Computed values

[HSE06-D3(BJ)//r2SCAN+rVV10] MgF2(110) slab, reaction Mg* + 2 F* + 2 Hdmae(g) → Mg vacancy + Mg(dmae)2(g) + 2 HF(g) (dmae = 2-dimethylaminoethoxide) at a top Mg atom (originally bonded to 5 F), 1.58 nm² cell (remark: r2SCAN+rVV10 missed its lab check on which materials etch): net reaction energy per atom removed = 5.77 eV
[harmonic transition-state theory on r2SCAN+rVV10//rev-vdW-DF2] the reaction Ni(acac)2* → Ni(CH3C(O)CC(CH3)O)(acac)* + H* on Al/Ni-terminated NiAl(110) precovered with 4.9 C2H5 per nm², 1.64 nm² cell, acac: acetylacetonate (remark: the same calculation in rev-vdW-DF2 missed its lab check on clean surfaces' barriers; may be too fast, as any rise to the separated fragments isn't counted): log10 of the forward rate coefficient in s⁻¹ at 200 °C = -8.4, log10 of the forward rate coefficient in s⁻¹ at 300 °C = -5.1, log10 of the forward rate coefficient in s⁻¹ at 400 °C = -2.9, log10 of the reactive sticking probability at 300 °C, assuming no blocking by the layer = -16.5
[PBEsol] niobium trialuminide (I4/mmm, #139), D022 structure, in shear on (110) along [1-11], other stresses relaxed (remark: not checked against measurements): engineering shear strain at peak shear stress = 21 %
[TASK on r2SCAN+rVV10 geometries] short-circuited Ir(111)/Hf0.5Zr0.5O2(111)/Ir(111) capacitor with the film in the ferroelectric Pca2_1 phase, 6 cation planes thick, ordered alloy, fcc Ir strained to fit the film, abrupt single-domain model, polarization counted from cubic fluorite, with 1/2 O removed and 1/2 F added for each outermost cation at its top interface, at the bottom electrode (remark: the same calculation in r2SCAN+rVV10 missed its lab check; includes any change in the interface's bonding): electron barrier with polarization pointing away from the electrode minus that with it pointing toward the electrode = -0.18 eV
[PBEsol on r2SCAN+rVV10 geometries] perovskite BaZrO3:Cd (1 Cd_Ba per 8 f.u.), stress-free, space group Pm, pseudocubic axes a ≤ b ≤ c (remark: not checked against measurements): site-averaged aa component of the Ba Born effective charge tensor = 2.70 e, average Ba Born charge Z* parallel to b = 2.75 e, Born effective charge along c averaged over all Ba ions = 2.73 e, site-averaged aa component of the Cd Born effective charge tensor = 2.61 e, average Cd Born charge Z* parallel to b = 2.67 e, Born effective charge along c averaged over all Cd ions = 2.26 e
[G0W0@ωB97X-D3(BJ)//ωB97X-D3(BJ)] gaseous TaO(OH)(OtBu)2, name: bis(tert-butoxo)(hydroxo)oxotantalum (remark: not checked against measurements): BE of occupied level 7 (levels counted from the highest, degeneracies grouped) = 12.7 eV, BE of occupied level 8 (levels counted from the highest, degeneracies grouped) = 12.9 eV, BE of occupied level 9 (levels counted from the highest, degeneracies grouped) = 13.0 eV, BE of occupied level 10 (levels counted from the highest, degeneracies grouped) = 13.2 eV, BE of occupied level 11 (levels counted from the highest, degeneracies grouped) = 13.5 eV, BE of occupied level 12 (levels counted from the highest, degeneracies grouped) = 14.2 eV
[r2SCAN molecular dynamics] amorphous SiO2 covered with Si-CH3 at 4.1 per 100 Å², one impact of a neutral 15 eV Ar atom, incident along the normal, aimed at a point 0.1 Å from the middle of the widest gap between the top atoms, on a line that passes 1.83 Å from O 1.7 Å below the top and 1.53 Å from O 2.5 Å below the top, slab at 0 K, depths below the host's highest atom, negative above it (remark: the total energy wasn't well conserved; one trajectory, not a mean; a learned potential made the glass): PE gain (t = 1.3 fs) = -0.03 eV, PE gain (t = 8.8 fs) = 0.02 eV, PE gain (t = 16.3 fs) = 0.29 eV, PE gain (t = 23.8 fs) = 1.01 eV, PE gain (t = 32.8 fs) = 2.59 eV, PE gain (t = 41.8 fs) = 3.91 eV
[HSE06] wurtzite ZnO (P63mc), S on O's site next to a vacancy of Zn, in its lowest form at each charge (remark: not checked against measurements): ε(+1/0) − E_VBM at ΔV/V = -1.5% (hydrostatic) = 1.053 eV, ε(+1/0) − E_VBM at ΔV/V = +1.5% (hydrostatic) = 1.182 eV, Fermi level above EV at which the stable charge state changes between +1 and 0, with -2% biaxial strain in the (001) plane = 1.066 eV, Fermi level above EV at which the stable charge state changes between +1 and 0, with +2% biaxial strain in the (001) plane = 1.195 eV, (+1/0) charge transition level above the VBM at -1% strain under uniaxial stress along [100], most favorable defect orientation = 1.113 eV, (+1/0) charge transition level above the VBM at +1% strain under uniaxial stress along [100], most favorable defect orientation = 1.115 eV